First-principles data

HSE06 on r²SCAN geometries predicts that the recoil ejection of I from the surface of H-passivated Si(111) (one H per top-layer Si) after substitution of I for H at 5.2 nm⁻² (primary knock-on atom I in the topmost position, 1 I–Si bond to the slab, directed along the normal toward vacuum, 1.15 nm² cell, 0 K) (remark: the same calculation in r2SCAN missed its lab check on differences between elements' cohesive energies) has a frozen-atom removal energy (to take neutral I far away with every atom frozen) of 2.72 eV.
r2SCAN meta-GGA gives the recoil ejection of HfF2 from the surface of fluorinated monoclinic HfO2(-111), with 18.3 F per nm², then modified (O replaced by 2 F: 2.3 per nm²) (outward momentum normal to the surface imparted to the entire HfF2 moiety, attached via 5 Hf–F bonds with its Hf lying 1.52 Å beneath the topmost atom, 1.31 nm² simulation cell, 0 K) (remark: not checked against measurements) a frozen-atom removal energy (to take neutral HfF2 far away with every atom frozen) of 15.60 eV.